Computed values

r2SCAN-D4/SMD//B3LYP-D4 run on aqueous reaction SiF3(N(SiH3)2) + H3PO4 → SiF3(OP(O)(OH)2) + SiH3(NHSiH3), 1 M undissociated species in pure water, implicit solvent only (remark: checked against only a few measurements) finished: Gibbs free energy change for the reaction at 25 °C = -17.3 kJ mol⁻¹
PBE0-D3(BJ)/SMD//B3LYP-D4 run on aq. reaction producing SiF4 + GeH4 from HF + SiF3(GeH3), 1 M undissociated species in pure water, implicit solvent only (remark: checked against only a few measurements; the continuum hydrates HF too weakly) finished: Gibbs free energy change for the reaction at 25 °C = -99.6 kJ mol⁻¹
PBE0-D3(BJ)/SMD//B3LYP-D4 run on aqueous reaction HF + [B(OH)3(OSiH3)]⁻ → [BF(OH)3]⁻ + SiH3(OH), 1 M undissociated species in pure water, implicit solvent only (remark: ωB97M-V favors borates' fluorination far too much, to judge by measurements; the continuum hydrates HF too weakly; continuum solvation is poor at so high a charge) finished: Gibbs free energy change for the reaction at 25 °C = -49.7 kJ mol⁻¹
ωB97M-V/C-PCM//B3LYP-D4 run on reaction in water with H2O2 and Sb(OH)2(OSb(OH)2) as reactants and Sb(OH)2(OOH) and Sb(OH)3 as products, 1 M undissociated species in pure water, implicit solvent only (remark: checked against only a few measurements) finished: Gibbs free energy change for the reaction at 25 °C = 13.8 kJ mol⁻¹
DLPNO-CCSD(T)/CBS//B3LYP-D4 plus ωB97M-V/SMD solvation run on the aqueous reaction H2O + [SiH(OH)(BH3)(SiH3)]⁻ → [Si(OH)2(BH3)(SiH3)]⁻ + H2, undissociated molecules at 1 mol/L in pure water, no explicit solvent (remark: checked against only a few measurements) finished: Gibbs free energy change for the reaction at 25 °C = -72.8 kJ mol⁻¹
r2SCAN-D4/SMD//B3LYP-D4 run on the aqueous reaction H3PO4 + Si(OH)3(OAs(OH)2) → Si(OH)3(OP(O)(OH)2) + As(OH)3, undissociated molecules at 1 mol/L in pure water, no explicit solvent (remark: checked against only a few measurements) finished: Gibbs free energy change for the reaction at 25 °C = -1.2 kJ mol⁻¹
r2SCAN-D4/SMD//B3LYP-D4 run on aqueous reaction CH3C(O)OOH + H16GeSi9 (SMILES [SiH2]1[SiH]2[SiH2][SiH]3[SiH2][SiH]1[SiH2][GeH]([SiH2]2)[SiH2]3) → CH3COOH + H16GeOSi9 (SMILES [O]1[SiH2][SiH]2[SiH2][SiH]3[SiH2][SiH]([SiH2]2)[SiH2][GeH]1[SiH2]3), 1 M undissociated species in pure water, implicit solvent only (remark: checked against only a few measurements) finished: Gibbs free energy change for the reaction at 25 °C = -380.3 kJ mol⁻¹
DLPNO-CCSD(T)/CBS//B3LYP-D4 plus ωB97M-V/SMD solvation run on aq. reaction producing H2O + SiF(OH)3 from H2O2 + SiHF(OH)2, 1 M undissociated species in pure water, implicit solvent only (remark: checked against only a few measurements) finished: Gibbs free energy change for the reaction at 25 °C = -456.8 kJ mol⁻¹